Al$_2$InSe$_2$S$_2$ [Cm] | PET-OMat-S (machine-learned potential) (remark: doubtful: the cell and its end members may not have kept one structure) | mixing energy relative to In$_3$Se$_2$S$_2$ and Al$_3$Se$_2$S$_2$ in the C2/m structure 36.33 meV atom⁻¹